{"formula": "B6As5Sb", "sg": "Cm", "case": "-2% biaxial strain in the (001) plane", "xc": "PBEsol", "hole effective mass (harmonic mean over directions) [mₑ]": 0.233, "strain energy Es [meV atom⁻¹]": 11.26, "average in-plane stress (σxx + σyy)/2 (tensile > 0) [GPa]": -6.436}
{"formula": "Ag2SiS3", "sg": "Cmc21, orthorhombic", "xc": "PBEsol", "hole effective mass (harmonic mean over directions) [mₑ]": 0.759}
{"formula": "YGaO3", "sg": "P4mm, tetragonal", "xc": "r2SCAN+D3(BJ)", "remark": "doubtful", "hole effective mass (harmonic mean over directions) [mₑ]": 0.996}
{"formula": "chalcopyrite CuBSe2", "sg": "I-42d", "case": "at 6 GPa", "xc": "AM05", "hole effective mass (harmonic mean over directions) [mₑ]": 0.354}
{"formula": "Ba2Pb4TiO8", "sg": "I4/mmm, tetragonal", "xc": "PBEsol", "hole effective mass (harmonic mean over directions) [mₑ]": 0.302, "median optical transition energy E_med [eV]": 3.962}
{"formula": "Sr6SbP5", "sg": "P31m, trigonal", "xc": "PBEsol", "remark": "doubtful: the gap is so narrow that the bands may be inverted", "hole effective mass (harmonic mean over directions) [mₑ]": 0.543}
{"formula": "In4SiO8", "sg": "C2/m, monoclinic", "case": "P = 8 GPa", "xc": "mBJ", "remark": "doubtful", "hole effective mass (harmonic mean over directions) [mₑ]": 6.293}
{"formula": "AgZnPS2O2", "sg": "C2, monoclinic", "xc": "LAK", "hole effective mass (harmonic mean over directions) [mₑ]": 0.930}
{"formula": "tetraiodomethane (CI4)", "sg": "Cmc21, orthorhombic", "xc": "r2SCAN+D3(BJ)", "hole effective mass (harmonic mean over directions) [mₑ]": 1.066}
{"formula": "CaIrO3-type magnesium metasilicate", "xc": "r2SCAN", "remark": "doubtful", "hole effective mass (harmonic mean over directions) [mₑ]": 1.126}
{"formula": "BiTlF6", "sg": "Fm-3m, cubic", "case": "-1.2% uniaxial deformation along [001]", "xc": "r2SCAN", "remark": "doubtful", "hole effective mass (harmonic mean over directions) [mₑ]": 0.722}
{"formula": "C8H5ClP4", "sg": "P-1, triclinic", "xc": "LDA", "hole effective mass (harmonic mean over directions) [mₑ]": 1.937}
{"formula": "C6H6B2F2O4", "sg": "P-1, triclinic", "xc": "HSE06+D3", "remark": "doubtful", "hole effective mass (harmonic mean over directions) [mₑ]": 3.781}
{"formula": "Ac2Lu4O8IBr", "sg": "I4/mmm, tetragonal", "xc": "PBEsol", "hole effective mass (harmonic mean over directions) [mₑ]": 1.384}
{"formula": "C4H6N6S3", "sg": "C2/c", "xc": "r2SCAN+D3(BJ)", "hole effective mass (harmonic mean over directions) [mₑ]": 2.011}
{"formula": "15R-SiC", "sg": "R3m", "case": "+2.25% shear strain between [11-20] and [1-100]", "xc": "AK13", "hole effective mass (harmonic mean over directions) [mₑ]": 0.727, "lab value": "unstrained SiC (α, P63mc): hole mass = 1 m_e (weighted average)"}
{"formula": "Al2TeO6", "sg": "P-31m, trigonal", "xc": "SCAN", "hole effective mass (harmonic mean over directions) [mₑ]": 0.961}
{"formula": "In2Si2O7", "sg": "P21/m", "case": "+1.5% uniaxial strain along [100], other dimensions held", "xc": "r2SCAN", "remark": "doubtful", "hole effective mass (harmonic mean over directions) [mₑ]": 3.612}
{"formula": "niobia (Nb2O5)", "sg": "Pnma, orthorhombic", "xc": "MGGAC", "remark": "doubtful", "hole effective mass (harmonic mean over directions) [mₑ]": 3.275}
{"formula": "C2H8IN", "sg": "C2/m", "case": "at 4.5 GPa", "xc": "rVV10", "remark": "doubtful", "hole effective mass (harmonic mean over directions) [mₑ]": 2.133}
{"formula": "CsRbCa2Sb2", "sg": "P4mm", "case": "on the lattice of CsRbCa2Bi2", "xc": "vdW-DF3-opt1", "remark": "doubtful", "hole effective mass (harmonic mean over directions) [mₑ]": 2.767}
{"formula": "Hg2Mg3S4Se", "sg": "R3m, rhombohedral", "case": "strained +1.5% in shear between [11-20] and [0001]", "xc": "r2SCAN", "hole effective mass (harmonic mean over directions) [mₑ]": 0.361, "strain energy Es [meV atom⁻¹]": 0.264, "shear stress component [GPa]": 0.231}
{"formula": "Cd2HgZn2Te5", "sg": "R3m", "xc": "PBEsol", "remark": "doubtful: the gap is so narrow that the bands may be inverted", "hole effective mass (harmonic mean over directions) [mₑ]": 0.081}
{"formula": "AgAlSe2O8", "sg": "C2/m, monoclinic", "case": "P = 4 GPa", "xc": "r2SCAN", "remark": "doubtful", "hole effective mass (harmonic mean over directions) [mₑ]": 2.186}
{"formula": "Li2SnBr6", "sg": "P-31m, trigonal", "xc": "rev-vdW-DF2", "remark": "doubtful", "hole effective mass (harmonic mean over directions) [mₑ]": 0.906}
{"formula": "C4H5BrClN3", "sg": "P-1, triclinic", "case": "P = 0.5 GPa", "xc": "PBEsol+D3(BJ)", "remark": "doubtful", "hole effective mass (harmonic mean over directions) [mₑ]": 1.590}
{"formula": "MoCl6", "sg": "P-31m, trigonal", "case": "P = 0.5 GPa", "xc": "LDA", "hole effective mass (harmonic mean over directions) [mₑ]": 2.165}
{"formula": "C12H10CuN12", "sg": "P-1", "case": "+1.5% biaxial strain in the (001) plane, other dimensions held", "xc": "r2SCAN+D3(BJ)", "remark": "doubtful", "hole effective mass (harmonic mean over directions) [mₑ]": 2.856}
{"formula": "KBaP", "sg": "F-43m", "case": "+2.4% biaxial strain in the (110) plane", "xc": "rSCAN", "remark": "doubtful", "hole effective mass (harmonic mean over directions) [mₑ]": 1.370}
{"formula": "Ti2NbVO8F2", "sg": "Cm, monoclinic", "xc": "PBEsol", "remark": "doubtful", "hole effective mass (harmonic mean over directions) [mₑ]": 3.315}
{"formula": "CF2OS", "sg": "P21/c, monoclinic", "case": "-1.5% (010) biaxial strain", "xc": "rVV10", "remark": "doubtful", "hole effective mass (harmonic mean over directions) [mₑ]": 2.913}
{"formula": "Rb2TiClBr5", "sg": "I4mm, tetragonal", "xc": "vdW-DF", "remark": "doubtful", "hole effective mass (harmonic mean over directions) [mₑ]": 1.330}